Simulation summary

[rev-vdW-DF2] Al(CH3)2 on Al/Ir-terminated IrAl(110) (remark: this method missed its lab check): formation energy (reference species: Al(s), CH4(g), H2(g)) = -0.48 eV
[HSE06 ΔSCF on r2SCAN+rVV10 geometries] H/Si0.5Ge0.5(100)-(2×1) with two H per dimer, one on each atom, C atom (in C5H9N2, which has no bond to the surface; bonded to H, C and N; one of 2 alike) of reacted 1,3-dimethylimidazol-2-ylidene (turned into C5H9N2 (with H from the slab, with no bond to the surface)), adsorbed at an areal density of 0.82/nm² (remark: one random arrangement of the alloy; other products may be lower): C 1s BE (vs. E_vac of the adsorbate-free surface, one-point calibration to experiment) = 290.31 eV
[r2SCAN+rVV10] SiOₓ glass (x = 1.75, simulated as Si40O70), reaction Si-Si + HF → Si-F + H-Si of one molecule with one Si-Si bond, at one 2.35 Å bond picked for a low product, with the attacked Si bonded to 3 O and 1 Si, and the leaving Si to 3 O and 1 Si at angles of 106°, 111° and 113° to the bond (remark: the glass is a bond-switching model): change in zero-point energy on forming the prereaction complex from the gas-phase molecule and the empty glass = 0.07 eV, zero-point energy correction to the reaction energy (relative to the free gas and the empty glass) = 0.07 eV
[LC-ωPBE-D3(BJ)/SMD//B3LYP-D4] reaction of HF2⁻(aq) with the silicon nitride model cage Si4(NH)6 that breaks the Si–N bond of SiF-NH at one corner (remaining corners terminated with H), associative attack at 1 molar etchant, with 3 more water molecules included explicitly (remark: this method missed its lab check; ωB97M-V's Si-N barriers are far below those from measured etch rates): Gibbs free energy barrier at 25 °C (largest rise from the reactants or any preceding minimum) = 35.5 kJ/mol, log10 of the Eyring rate constant per bond (s⁻¹) at 25 °C and 1 M etchant = 6.6
[r2SCAN+rVV10] one Pt atom on free-standing graphene with a divacancy, where it lands, in a periodic sheet of 70 atoms: adatom-side work function = 4.71 eV
[r2SCAN ΔSCF on r2SCAN+rVV10 geometries] clean Ru(0001), Cl atom (bonded to W) of intact adsorbed WCl5, adsorbed at an areal density of 0.99/nm² (remark: not checked against measurements; at best metastable, as a reacted form is lower): initial-state contribution to the Cl 2p3/2 core-level shift relative to Cl bonded to H in gas-phase HCl, with the work function of the adsorbate-free surface added = -0.93 eV
[r2SCAN+rVV10] a-InGaZnO4 (6.9 OH/nm²), surface O atom (bonded to Zn and Ga, and to Mo of the adsorbate; 0.6 Å below the adsorbate-free surface's top heavy atom) beside reacted MoO2Cl2 (split into ClMoO2 (on O) and Cl (on Ga)), adsorbed at an areal density of 0.86/nm² (remark: one small patch, and a learned potential made the glass; the surface is metastable, as it has a lower form; other products may be lower): O–Zn bond length = 1.96 angstrom, O–Ga bond length = 2.07 angstrom, surface–adsorbate O–Mo bond length = 1.85 angstrom
[r2SCAN+rVV10] HfO2:N in the monoclinic P21/c phase, N on 3.12% of the anion sublattice, compensating V_O on 1.56% of sites, epitaxially constrained to the polar phase's +2% biaxially strained (111) plane, in its own most stable orientation, Hf32O61N2 cell: mean Bader charge on Hf atoms = 2.70 e, mean Bader charge on N atoms = -1.73 e, mean Bader charge on O atoms = -1.36 e